Simulation summary

Formula	Symmetry	Case	Theory	Remark	Result	experimental value
FeGaSc₄	-	(010) thin film, about 12 Å thick (on the ordered crystal's own axes)	r2SCAN	-	mean density of states in a window of roughly ±0.2 eV centred on EF 0.917 states/eV per atom	-
brookite TiO2	Pbca	(010) surface, 13.8 Å film	HSE06	-	valence band maximum below the vacuum level 8.9 eV	TiO2 (anatase, I41/amd): ionisation energy 7.3 eV (valence band maximum relative to vacuum)
MgVI4	R-3m	Ba substituting for Mg, 1 in 4	r2SCAN+D3(BJ)	-	unit cell dimension a 4.228 Å; unit cell dimension c 41.20 Å; average distance from the dopant site to its 6 nearest neighbors 3.246 Å; volume change per atom 6.191 %	-
C₄MoTi₂V (112̄0)	R3m, #160	7.5 Å film	HSE06	-	mean density of states in a window of roughly ±0.2 eV centred on EF 0.243 states/eV per atom	-
CoHfRh₂	P4/mmm, #123	neutral cobalt antisite on the hafnium site, 32-atom cell	PBEsol	doubtful: it relaxed to a cell whose proportions differ from the given one's by over 8%	mean density of states in a window of roughly ±0.4 eV centred on EF 1.188 states/eV per atom; near-EF spin polarization -5.18 %; total spin magnetic moment of the cell 5.942 μ_B; maximum local spin moment 1.868 μ_B	-
Hf3ZrC2N2	C2/m	(010) surface, 4.9 Å film	r2SCAN	-	nearest-neighbor distance averaged over all atoms 2.223 Å; distance between the top and bottom atomic planes of the slab 3.250 Å; separation of the closest pair of atoms 2.189 Å	-
TiW₃ (0001)	R3̄m, #166	4.6 Å film	r2SCAN	-	work function φ 3.6 eV	-
BiCsSn (101̄0)	P6₃mc, #186	7.9 Å film	r2SCAN	-	calculated band-gap energy 0.0 eV	-
Cd₄GeO₁₆Sn₅	P1̄, #2	neutral missing cadmium atom (site 2 of 2), 26-atom cell	HSE06	-	calculated largest gap near EF 1.698 eV; calculated gap between the highest occupied and lowest unoccupied levels 1.698 eV; total spin magnetic moment of the cell 2 μ_B; maximum local spin moment 0.852 μ_B	-
Co₃IrNi	Cm, #8	-	PET-OMat-S (machine-learned potential)	-	volume per atom 12 Å^3/atom	-
Cu₉Ni₃Pt₄	Amm2, #38	neutral missing nickel atom (next to 7 Cu, 1 Ni and 4 Pt), 32-atom cell, from the pure elements	r2SCAN+rVV10	doubtful: it includes the strain energy of another functional's geometry	E_form 1.2 eV	-
Ni₃Pt (101̄0)	R3̄m, #166	5.3 Å film	LDA	doubtful: it includes the strain energy of another functional's geometry	specific surface energy 2.7 J m⁻²	-
PdSiZr	Pnma, #62	substitutional manganese on the palladium site, 1 in 8	r2SCAN	-	total spin magnetic moment of the cell 3.053 μ_B; maximum local spin moment 3.366 μ_B	-
BaGaPd₂	Pmmn, #59	neutral native barium interstitial, 32-atom cell, from the pure elements	HSE06	doubtful: it includes the strain energy of another functional's geometry	E_form 2.0 eV	-
NbTe₄W	P3̄m1, #164	-	HSE03	-	mean density of states in a window of roughly ±0.4 eV centred on EF 0.399 states/eV per atom	-
zirconium monosulfide	P4/nmm, #129	-	HSE06	-	mean density of states in a window of roughly ±0.4 eV centred on EF 0.501 states/eV per atom	-